Computed values

Compound; Space group; Case; Method; Remark; Result
diamond cubic elemental silicon; -; Te-Ga pair (Te_Si–Ga_Si), net spin 0 μB at charge +1 and 1 μB at charge 0; HSE; depends on the cell's size; "mass-weighted displacement ΔQ between the charge states (+1/0) 0.69 amu^½ Å; largest displacement of an atom between the charge states (+1/0) 0.04 Å"
wurtzite aluminium nitride; -; H-Zn pair (H_i–Zn_Al), net spin 0 μB at charge 0 and 1 μB at charge -1, in a metastable form at charge 0; r²SCAN; one charge is never the lowest (negative U); "mass-weighted displacement ΔQ between the charge states (0/-1) 5.00 amu^½ Å; largest displacement of an atom between the charge states (0/-1) 2.09 Å"
sapphire (aluminium oxide); -; Co atom occupying an Al lattice site (Co_Al), net spin 0 μB at charge 0 and 1 μB at charge -1, in a metastable form at charge -1; HISS; a lower electronic state was found; "mass-weighted displacement ΔQ between the charge states (0/-1) 1.48 amu^½ Å; largest displacement of an atom between the charge states (0/-1) 0.14 Å"
beta-trisilicon tetranitride; P6_3/m, No. 176; vacancy-P pair (V_N–P_Si), on the N site with 3 Si neighbours at a mean 1.74 Å, net spin 1 μB at charge -1 and 0 μB at charge -2; r²SCAN; one charge is never the lowest (negative U); "mass-weighted displacement ΔQ between the charge states (-1/-2) 2.65 amu^½ Å; largest displacement of an atom between the charge states (-1/-2) 0.35 Å"